r2SCAN predicts that CoRu [P63/mmc, No. 194] has a maximum magnetic moment on an individual atom of 1.96 μB, a magnetic polarization J of 0.00 T, an absolute value of the spin polarization at E_F of 0.00 % and an energy by which FM order is favored over the best competing order of -11.9 meV per magnetic atom.

r²SCAN+rVV10 predicts that the (010) surface of Rb3UTe4 [P2/c] has a surface formation energy of 0.2 J m-2.

r²SCAN+U+rVV10 gives Mn(O2)(SO4)·7H2O [P-1, No. 2] a rigidity modulus of 11 GPa and an elastic modulus of 30 GPa.

r2SCAN predicts that the (112) face of SrCuN [P42/mmc, No. 131] has a vacuum work function of 3.1 eV.

r2SCAN gives the (0001) surface of Ti4GaB6 [P-6m2] a surface formation energy of 2.3 J m-2.

r2SCAN gives the (311) surface of MoMn [Fd-3m] a surface formation energy of 2.4 J m-2.

HSE06 gives MgZrN2 [R-3m] a formation energy per atom of -1.5 eV/atom.

r2SCAN predicts that LuFe2Zn4 [I4/mmm, No. 139] has a D_calc of 8.79 g/cc, a cohesive energy of 2.96 eV/atom and a density of states at the Fermi energy of 0.536 per eV per atom.

r²SCAN+rVV10 gives RuTeS [Pnma, No. 62] a total magnetic moment per atom of 0.0 μB per atom.

r²SCAN+rVV10 predicts that RhVS3 [P3] has a D_calc of 5.01 g/cc, an E_hull (compound itself excluded from the hull) of 39 meV per atom, a cohesive energy of 4.91 eV/atom and a density of states at the Fermi energy of 0.36 per eV per atom.

r2SCAN predicts that the (110) face of cementite-type Co3C has a surface formation energy of 2.2 J m-2.

PBEsol predicts that SrFe4C3 [P4/mmm, No. 123] has a rigidity modulus of 84 GPa and an elastic modulus of 216 GPa.

HSE06, with r²SCAN's spin-orbit correction predicts that Cs3LaBi2Se6 [C2/m] (light: 520, lifetime: 1, gap: HSE06, bands: semilocal) has a calculated energy gap of the cell's light-absorbing material of 2.02 eV.

r2SCAN gives MnBi2 [P-3m1, No. 164] a magnetic polarization (J = μ_0M) from r2SCAN of 0.00 T.

r2SCAN gives Ag2HfSiO5 [Pna21, No. 33] a total magnetic moment per atom of 0.0 μB per atom.

r2SCAN predicts that CrCo3P2 [P21/m] has a rigidity modulus of 114 GPa and an elastic modulus of 290 GPa.

r2SCAN gives Cu5In2Ga3S10 [I-4, No. 82] a mean atomic volume of 20 A^3/atom.

r2SCAN predicts that ZnTa2N4 [R-3, No. 148] has a mean atomic volume of 15 A^3/atom.

r²SCAN+U gives Cu2MgO3 [Pmmn] a rigidity modulus of 70 GPa and an elastic modulus of 174 GPa.

r²SCAN+rVV10 predicts that Ag2TaNbTe5 [P-1, No. 2] has a mean atomic volume of 26 A^3/atom.

r2SCAN predicts that the (110) face of Cs2AgI [Fm-3m, No. 225] has a surface formation energy of 0.1 J m-2.

r²SCANh gives AgTiNS [Pmmn, No. 59] a calculated E_g of 1.2 eV.

r2SCAN predicts that L12 Ni3Pd has a formation energy per atom of 0.0 eV/atom.

PBEsol+DMFT at 600 K, paramagnetic predicts that BaSrYCu4O8 [Amm2, No. 38] has a m*/m_band (DMFT) of 3.36, a Sommerfeld parameter γ per f.u. in dynamical mean-field theory (DMFT) of 28.0 mJ/(mol K²), a largest equal-time local moment ⟨m_z²⟩^(1/2) from dynamical mean-field theory (DMFT) of 0.90 μB, a largest screened local moment along one axis from paramagnetic DMFT of 0.49 μB and a paramagnetic DMFT band gap of 0.0 eV.